formula & space group & system & method & remark & result \\
\hline
IrCl(PF3) → IrCl + PF3 (gas phase) & - & - & PBE0-D3(BJ)//ωB97X-D3(BJ) & not checked against measurements & bond cleavage energy at 0 K 2.55 eV \\
AcBbA BcCaB-stacked α-In2Se3 bilayer with the fourfold-coordinated sides facing inward & - & -2% equibiaxial strain, bottom-up stacking notation, uppercase anions & optB86b-vdW & not checked against measurements; a layer's own planes slip at some shifts, so it may keep its form only by symmetry & potential step (top vacuum minus bottom vacuum) -15.3 mV; interlayer shear phonon frequency with the layers treated as rigid 11.3 cm⁻¹; rigid-layer LBM frequency 20.7 cm⁻¹; electrostatic potential offset Δφ of the upper layer relative to the lower (averaged over atomic positions) -15.4 mV \\
amorphous In-Zn oxide (In:Zn = 5:1) & - & O atom (bonded to 3 In and 1 Zn at 2.02 to 2.23 Å), defect-free, quenched sample 1 & HSE06 on r2SCAN geometries & such values missed their lab check; a learned potential made the glass & C_Q (e²qQ/h) of ¹⁷O -1.48 MHz \\
one Ta atom on free-standing monolayer 1H-TaS2 with O in place of one S of the upper face & - & where it lands from above & rev-vdW-DF2 & - & net atomic charge of Ta from Bader analysis 1.32 e; Hirshfeld magnetic moment of Ta 0.00 μ_B; total magnetization 0 μ_B; d_min(Ta–O) 1.92 Å; d_min(Ta–S) 2.33 Å; d_min(Ta-Ta) 2.74 Å \\
non-crystalline InGaZnO4 & - & O atom (bonded to 3 In; 3.21 Å from the defect) at an O vacancy (charge 0; the missing O was bonded to 2 In and 1 Ga; nearest metals In at 1.4 Å, Ga at 1.7 Å, In at 2.2 Å, Ga at 3.7 Å and Ga at 3.7 Å) & DFT-r2SCAN & such values missed their lab check; a learned potential made the glass & C_Q (e²qQ/h) of ¹⁷O 4.69 MHz; quadrupolar asymmetry 0.87 \\
the gas-phase ligand exchange SiCl(CH3)3 + BH3 → SiHCl(CH3)2 + BH2CH3 & - & - & PBE0-D3(BJ)//ωB97X-D3(BJ) & not checked against measurements & activation enthalpy at 298 K relative to the separated reactants on the singlet surface 29.5 kJ mol⁻¹ \\
gaseous RhO(OH) & - & name: hydroxooxorhodium & ωB97M-V//ωB97X-D3(BJ) & the singlet is spin-contaminated, so the true gap is probably about twice this & electronic energy of the singlet state with respect to the triplet state 0.20 eV \\
single K atom on defective monolayer h-BN (divacancy, free-standing) & - & - & RPBE on r2SCAN+rVV10 geometries & the same calculation in r2SCAN+rVV10 missed its lab check & binding energy at the global-minimum site with respect to the free atom, positive if bound 3.32 eV; energy of the transition state for crossing the sheet, with the free atom as zero 1.46 eV; lowest-energy-site energy with respect to an adatom on the pristine monolayer -3.39 eV; saddle-point energy for permeation through the sheet, relative to an adatom on the pristine sheet 1.38 eV \\
MgO & - & gold substitutional on magnesium & DFT-HSE06 & a further charge may be stable & most positive stable charge state 3 e; minimum stable charge state -1 e \\
reaction MoH2Cp2* → MoH2(cyclo[CCHCHCHCH])(Cp)* + H* on Mo(110) precovered with 11.4 NH per nm² & - & simulation cell of 1.75 nm² in the surface plane & harmonic transition-state theory on RPBE//rev-vdW-DF2 & the layer rearranges into a higher form than its reference, and a lower one may exist; the barrier may be too low, as DFT didn't follow the whole path; may be too fast, as any rise to the separated fragments isn't counted & log10(reaction probability per collision from the gas) at 300 °C, site blocking by the layer ignored -31.8 \\
CuAl & No. 12 & silicon substitutional on copper, Cu site, Wyckoff position 4i, nearest neighbor Al at 2.49 Å, β = 125° & RPBE & not checked against measurements & formation energy relative to the most stable Si site in the extreme Cu-rich limit, where a native defect has zero formation energy 0.80 eV; formation energy relative to the most stable Si site in the extreme Al-rich limit, where a native defect has zero formation energy 0.16 eV; E_f − E_f,min for Si sites at mid-range chemical potentials 0.40 eV \\
gas-phase ligand-exchange reaction SiHCl3 + AlH(CH3)2 → SiH2Cl2 + Al(CH3)2Cl & - & - & CCSD(T)//ωB97X-D3(BJ) & not checked against measurements & enthalpy of reaction at 298 K -80.7 kJ mol⁻¹ \\